Calculated properties

compound  space group  system  theory  remark  result
alpha-Al2O3  -  chlorine at the oxygen position paired with nitrogen at the oxygen position, charge 0, atom: Al with 4 O at 1.78 to 2.10 Å, 1 N at 1.90 Å and 1 Cl at 2.28 Å, 1.9 Å from the defect  r²SCAN ΔSCF  such values missed their lab check, which had only other elements  Al 2p core-electron binding energy shift (ΔCEBE) relative to the pristine lattice -0.48 eV; Al 2p initial-state CLS vs. defect-free bulk -0.32 eV; final-state contribution to the Al 2p core-level shift relative to the perfect crystal -0.16 eV
wurtzite AlN with 4.17% Zn and 4.17% Si on the cation sublattice  -  zero stress, single Al44Zn2Si2N48 SQS, lowest-energy unconstrained switching path found, 48 f.u. reversed  GGA-PBEsol  not checked against measurements  activation barrier for ferroelectric switching 90.2 meV per formula unit
polar orthorhombic (Pca21) ZrO2 with Gd on 3.12% of the cation sites and Nb on 3.12% of the cation sites  -  σ = 0, Zr30GdNbO64 SQS (one configuration), homogeneous P reversal through Pbcm, O anions traversing the metal planes  DFT-LDA  not checked against measurements  activation barrier for ferroelectric switching 128.2 meV per formula unit; energy difference between the reversed and initial states at fixed dopant positions 0.2 meV per formula unit; ferroelectric polarization P_s along c, half of the total reversal 2P_s 66.1 μC cm⁻²
gas-phase reaction Mo(OEt)4 → Mo(OEt)3 + OEt  -  -  ωB97M(2)//PBE0-D3(BJ)  not checked against measurements  BDE_298 324.7 kJ mol⁻¹
the reaction Ta(CH3)Cl* → Ta(CH3)* + Cl* on Si-terminated TaSi2(10-12)  -  -  rev-vdW-DF2  this method puts whole depositions too far uphill  reaction energy for separately adsorbed reactants and products 0.34 eV
the aqueous cleavage of the Ge-O bond of GeCl2(OH)-OGeH3 (a cluster model of GeO2) by acid hydrolysis with H3O⁺  -  3 further explicit waters, etchant at 1 mol/L, associative path  ωB97M-V/SMD//B3LYP-D4  this method missed its lab check  ΔE(IM3, adduct) relative to separated reactants -33.9 kJ mol⁻¹; electronic energy of TS4 (Ge–O bond cleavage) relative to the separated reactants -18.5 kJ mol⁻¹; electronic energy change from the isolated reactants to the product complex -35.1 kJ mol⁻¹
SiCl2 adsorbed on hydroxylated monoclinic HfO2(-111) with 2.3 × 10¹⁴ terminal and 2.3 × 10¹⁴ bridging OH per cm²  -  molecularly adsorbed at 0.76 per nm²  r²SCAN+rVV10  not checked against measurements; at best metastable, as a reacted form is lower in r2SCAN+rVV10  adsorption energy E_ads (negative = exothermic) -1.73 eV
single Cu adatom on the W(110) surface alloy with 25 at.% Pt in the outermost layer  -  -  transition-state theory on PBEsol with r²SCAN+rVV10's prefactor  not checked against measurements; the added element's arrangement is assumed  hopping rate per path in the easiest direction at 25 °C 120000 s⁻¹; hopping rate per path in the easiest direction at 100 °C 3.3e+06 s⁻¹; hopping rate per path in the easiest direction at 250 °C 1.4e+08 s⁻¹; hopping rate per path in the easiest direction at 400 °C 1.2e+09 s⁻¹
B1-phase AlN with Mg occupying 33.3% and V occupying 16.7% of cation sites  -  fully relaxed, single Al24Mg16V8N48 SQS  GGA-PBEsol  the same calculation in r2SCAN+rVV10 missed its lab check  ΔE vs. wurtzite (B4) -10.2 meV per formula unit
hydrogen adatom on CO-precovered rhodium (111) (5.7 × 10¹⁴ CO per cm²)  -  surface cell area 1.57 nm²  optB88-vdW//rev-vdW-DF2  the same calculation in rev-vdW-DF2 missed its lab check on clean surfaces  formation energy referenced to gas-phase H2 -0.52 eV
dissociation of adsorbed MoO(OH)Cl2 into adsorbed MoO2Cl2 and H on Mo(111)  -  -  harmonic transition-state theory on rev-vdW-DF2  this method missed its lab check on barriers  log10 k_f(200 °C) in s⁻¹ 5.0; log10 k_f(300 °C) in s⁻¹ 6.4; log10 k_f(400 °C) in s⁻¹ 7.3; common logarithm of the rate constant of the back reaction in s⁻¹ per site, at 300 °C and unit coverages 0.7
amorphous Ga-Zn oxide (Ga:Zn = 1:5)  -  O atom (bonded to 4 Zn; 3.86 Å from the defect) at interstitial H (charge -1; as a hydroxyl; nearest metals Zn at 2.4 Å, Zn at 2.4 Å, Zn at 2.4 Å, Ga at 2.9 Å and Zn at 2.9 Å)  HSE06 on r²SCAN geometries  such values missed their lab check; a learned potential made the glass; metals trap two of the electrons, and in HSE06 such forms are almost never as stable as charge +1  electric quadrupole coupling constant C_Q of the O-17 nucleus -1.68 MHz
W-substitutional Ir in freestanding ML 2H-WS2  -  -  HSE06 hybrid DFT  such values missed their lab check  E(+1/+2) - E_VBM -0.27 eV; E_CBM - E(+1/+2) 2.63 eV; (+2/+1) charge transition level relative to the vacuum level -6.39 eV; E(0/+1) - E_VBM 0.77 eV; donor ionization energy (0/+1) 1.59 eV; (+1/0) charge transition level relative to the vacuum level -5.34 eV
gaseous ScCl3(SMe2)⁻  -  doublet, anion of: trichloro(dimethyl sulfide)scandium  ωB97X-D3(BJ)  -  zero-point energy correction 2.202 eV
dissociation of gas-phase CFClBrI⁺ into CFBrI⁺ and Cl  -  -  ωB97M-V//ωB97X-D3(BJ)  not checked against measurements  D(0 K) 1.24 eV
clean (0001) face of beta-Si3N4  -  etch step *NH + HCl(g) → Cl (on 1 Si) + *NH-H (HCl splitting its H-Cl bond; once the site has reacted with 1 HCl), 1.50 nm² surface cell  r²SCAN+rVV10  the surface is metastable, as it has a lower form  slab HOMO energy vs. vacuum before the reaction step -6.16 eV; slab LUMO energy vs. vacuum before the reaction step -3.36 eV; change Δp in the outward component of the cell's electric dipole moment from the starting surface to the final state with products adsorbed -0.04 e Å
TiSi2  Cmcm  0.2 at% Ti above stoichiometry  PBEsol + transition-state theory with r²SCAN vibrations  the same calculation in r2SCAN missed its lab check on diffusion in compounds; leaves out a mechanism that could be faster; a lower path may exist  local Arrhenius slope −k_B ∂ln D/∂(1/T) at 300 °C for net-transport, non-tracer D of whole formula units along a 5.13 eV; common logarithm of the a-axis net-transport diffusivity (not the tracer value) of whole formula units in cm²/s at 100 °C -66.7; common logarithm of the a-axis net-transport diffusivity (not the tracer value) of whole formula units in cm²/s at 300 °C -42.5; common logarithm of the a-axis net-transport diffusivity (not the tracer value) of whole formula units in cm²/s at 400 °C -35.8
a free-standing (010) film of 6 cation layers cut from antipolar orthorhombic (Pbca) ZrO2  -  indexed on a 10.1 × 5.3 × 5.1 Å cell, at +3% biaxial strain, bare  one-shot HSE06 on r²SCAN+rVV10 orbitals and geometries  not checked against measurements; it may have no barrier to the lower form; only metastable  surface energy σ (mean of both faces, relative to the equally strained crystal) 1.18 J/m2; energy relative to the unstrained bulk monoclinic (P21/c) phase 469.2 meV per cation
Ir  Fm-3m  unsupported (110) film with a thickness of 0.68 nm, made, 5 layers of atoms, upper face decorated with ordered nitrogen adatoms at an areal density of 9.5 nm⁻²  RPBE on rescaled r²SCAN geometries  this method missed its lab check on elements' work functions  average work function of the top and bottom surfaces 4.93 eV
the gas-phase dissociative electron attachment e⁻ + MoClBr2 → MoBr2⁻ + Cl  -  -  PBE0-D3(BJ)//ωB97X-D3(BJ)  not checked against measurements  E_th (thermochemical, 0 K) 1.33 eV
brookite SnO2  -  stress-free, space group Pbca  r²SCAN+rVV10  not checked against measurements; the brookite cell's phonons weren't tested  average distance from Sn to its bonded neighbors 2.060 Å; Sn effective coordination number 6
GaN(0001) 2×2 (N adatoms, H-covered)  -  reaction SiH4(g) + H* → SiH3* + H2(g) (exchange with a surface group; the molecule's Si atom gives one of its own H atoms to the leaving group, and takes the surface's) at a surface N adatom, 1.05 nm² surface cell  r²SCAN+rVV10  not checked against measurements  adsorption energy before reaction (negative if bound) -0.25 eV; energy of the separated products relative to the separated reactants -0.50 eV
Lu-substituted wurtzite GaN (8.33% cation-site substitution)  -  (0001) film, equibiaxial strain +1%, one SQS realization, cell contents Ga44Lu4N48  GGA-PBEsol  not checked against measurements  kt² 4.0 %
PtSi  Pnma  freestanding 0.62-nm-diameter nanowire oriented along the [001] direction, periodic Pt6Si6 cell of 12 atoms, current parallel to the wire, at 300 K  PBEsol on rescaled r²SCAN geometries  not checked against measurements; partly reconstructed from the ideal cut; gapped, so only thermal carriers conduct and the value is very unsure  ballistic conductance 0.242 G₀; ballistic conductance per unit cross-sectional area 0.0623 ×10¹⁵ S/m²; ballistic conductance per area normalized to the bulk value 0.157; relative conductivity σ/σ_bulk (constant-τ approximation, same τ for both) 0.0300